## CdHOBr [P6$_3$mc], +4.5% (0001) biaxial strain, out-of-plane dimension fixed
GGA-PBEsol results
total (electronic + ionic) dielectric constant: 10.6

## PbZnBeTe$_3$ [Cc]
HSE results
remark: without LO-TO splitting
highest Γ-point phonon frequency: 449 cm-1

## ordered Cd$_{0.25}$Hg$_{0.75}$Te [I-42m], at a pressure of 2 GPa
DFT-LDA results
volume: 32.5 Å^3/atom

## HfAgSb [P4/nmm]
PET-OMat-S (machine-learned potential) results
remark: doubtful: it relaxed to a cell whose proportions differ from the given one's by over 8%
bulk elastic modulus: 69 GPa

## brownmillerite In$_2$Sr$_2$O$_5$ [Ima2], under biaxial strain of -2.4% in the (100) plane
GGA-PBEsol results
remark: doubtful
mean electronic dielectric constant ε$_∞$: 4.291
directionally averaged long-wavelength refractive index: 2.072

## CoKO$_2$ [P4/nmm], under biaxial strain of -2% in the (001) plane
PBEsol+DMFT results
remark: not the ground state
maximum dynamically screened moment of a d shell in the paramagnetic state: 3.636 Bohr magnetons
largest instantaneous d-shell magnetic moment: 3.676 Bohr magnetons

## Al$_5$In$_2$Sb$_4$As$_3$ [R3m], at a pressure of 3 GPa
GGA-PBEsol results
lowest q = 0 optical phonon frequency ν$_{opt}$ (minus sign if imaginary): 24.96 cm-1

## B$_4$P$_2$AsSb [Pmm2], at a pressure of 15 GPa
r²SCAN results
a-axis lattice constant: 3.269 Å
unit-cell parameter b: 6.551 Å
length of lattice vector c: 4.655 Å
density ρ: 5.028 g/cm3
mean nearest-neighbour distance: 1.971 Å
minimum first-shell coordination distance d$_{min}$ of P: 1.931 Å

## LaPbO$_2$F [P2$_1$/m]
GGA-PBEsol results
remark: doubtful
CBM effective mass: 0.92 m0

## CsKScBiTe4 [P2/m]
mBEEF results
hole effective mass m$_h$* harmonically averaged over directions: 0.767 m0

## Ti$_2$LaKO$_6$ [C2/m]
r²SCAN results
volume: 16.9 Å^3/atom

## ordered Rb$_{0.75}$Na$_{0.25}$I [Cmmm]
SCAN results
calculated band-gap energy: 4.20 eV